With RPBE//rev-vdW-DF2, we obtain for the reaction Rh(cod)(Cp)* + O* → Rh(cyclo[CCHCHCHCH])(cod)* + OH* on Rh(111) precovered with 5.1 O per nm² (1.57 nm² cell, cod: 1,5-cyclooctadiene) (remark: the barrier may be too high, as the path starts above the reactants' lowest state; a lower path, on which other bonds change too, may exist) an activation barrier from the separately adsorbed reactants of 1.14 eV. Calculations on the Al(CH3)2Cl2 + NiCl → Al(CH3)Cl2 + Ni(CH3)Cl reaction with all species adsorbed on Al/Ni-terminated NiAl(110) with RPBE//rev-vdW-DF2 (remark: only an estimate, as no saddle converged) yield an activation barrier from the separately adsorbed reactants of 0.82 eV. With r2SCAN+rVV10//rev-vdW-DF2, we obtain for the reaction Ru(C6H6)(chd)* + O* → Ru(cyclo[CCHCHCHCHCH])(chd)* + OH* on Ru(0001) (chd: 1,3-cyclohexadiene) (remark: the same calculation in rev-vdW-DF2 missed its lab check) an activation barrier from the separately adsorbed reactants of 1.58 eV. Calculations on the reaction Ir(cod)* + O* → Ir* + cyclo[CH(O)CH2CH2CHCHCH2CH2CH]* on Ir(111) (cod: 1,5-cyclooctadiene) with optB88-vdW//rev-vdW-DF2 (remark: the same calculation in rev-vdW-DF2 missed its lab check; only an estimate, as no saddle converged) yield an activation barrier from the separately adsorbed reactants of 3.06 eV. Calculations on the conversion of surface-bound Al(CH3)3F and MoOF3 into surface-bound Al(CH3)2F and MoO(CH3)F3 on Mo(110) with RPBE//rev-vdW-DF2 (remark: a lower minimum lies just before the saddle; only an estimate, as no saddle converged; further bonds break past the saddle) yield an activation barrier from the separately adsorbed reactants of 0.99 eV. With RPBE//rev-vdW-DF2, we obtain for the reaction HCl* + O* → OH* + Cl* on Ni/Si-terminated NiSi(111) precovered with 10.4 O per nm² (1.16 nm² cell) (remark: the surface itself rearranges; the layer rearranges into a lower form than its reference; the layer has a lower arrangement that the search missed; the layer rearranges into a higher form than its reference, and a lower one may exist; the search may have missed a lower arrangement of the layer; may include a further rebuilding of the surface; the top lies below the separated reactants or products) an activation barrier from the separately adsorbed reactants of -0.07 eV. Calculations on the surface step Al(CH3)2Cl* + RuF5* → Al(CH3)2ClF* + RuF4* on the aluminum-terminated (100) face of RuAl with optB88-vdW//rev-vdW-DF2 (remark: the same calculation in rev-vdW-DF2 missed its lab check) yield an activation barrier from the separately adsorbed reactants of 0.46 eV. Calculations on the formation of PtCl* and HCl* from PtCl2* and H* on the Si-terminated (011) facet of PtSi (unit cell with b < a < c) with optB88-vdW//rev-vdW-DF2 (remark: the same calculation in rev-vdW-DF2 missed its lab check; the saddle is only one stage's, and another may be higher; DFT didn't follow the whole path) yield an activation barrier from the separately adsorbed reactants of 1.49 eV. Calculations on the reaction SiCl* + H* → HCl* + Si* on Si-terminated C49-TiSi2(021) (axes a < c < b) with rev-vdW-DF2 (remark: this method missed its lab check) yield an activation barrier from the separately adsorbed reactants of 1.76 eV. Calculations on NH(a) + O(a) → OH(a) + N(a) on W(110) with RPBE//rev-vdW-DF2 yield an activation barrier from the separately adsorbed reactants of 1.66 eV. With r2SCAN+rVV10//rev-vdW-DF2, we obtain for the conversion of adsorbed Ti(N(CH3)2)2Cl2 and Al(CH3)3 species into adsorbed Ti(N(CH3)2)2Cl and Al(CH3)3Cl species on γ-TiAl(110) with Al termination (remark: the same calculation in rev-vdW-DF2 missed its lab check; the saddle is only one stage's, and another may be higher; DFT didn't follow the whole path; the slab's lower magnetic state isn't used) an activation barrier from the separately adsorbed reactants of 1.07 eV. With rev-vdW-DF2, we obtain for the reaction C2H2* + O* → CHC* + OH* on Ni(111) (remark: this method missed its lab check) an activation barrier from the separately adsorbed reactants of 1.58 eV. With r2SCAN+rVV10//rev-vdW-DF2, we obtain for the surface step Al(CH3)3I* + TiI3* → Al(CH3)2I* + Ti(CH3)I3* on the aluminum-terminated (110) face of Al3Ti (remark: the same calculation in rev-vdW-DF2 missed its lab check; may include the slab's own magnetism; only an estimate, as no saddle converged) an activation barrier from the separately adsorbed reactants of 0.45 eV. Calculations on the reaction TaCl* + H* → Ta* + HCl* on N-terminated ε-TaN(10-11) with RPBE//rev-vdW-DF2 (remark: freeing the products takes more than this barrier; only an estimate, as no saddle converged; a reactant or product has no intact minimum) yield an activation barrier from the separately adsorbed reactants of 3.53 eV.